Simulation summary

| compound | case | theory | remark | quadrupole coupling C_Q of ⁶⁷Zn [MHz] |
|---|---|---|---|---|
| InGaZnO4 (amorphous, quench rate = 270 K/ps) | Zn atom (bonded to 3 O and 1 H; to 4 O without the defect; 1.76 Å from the defect) at an O vacancy holding one H (charge -1; as H on metal; the missing O was bonded to 1 In, 1 Ga and 2 Zn; nearest metals Zn at 1.8 Å, In at 2.0 Å, Ga at 2.2 Å, Zn at 2.3 Å and In at 3.4 Å) | HSE06 on r2SCAN geometries | such values missed their lab check; a learned potential made the glass; it may ionize in a larger cell; metals trap two of the electrons, and in HSE06 such forms are almost never as stable as charge +1; includes a lasting rearrangement of the glass | 18.7 |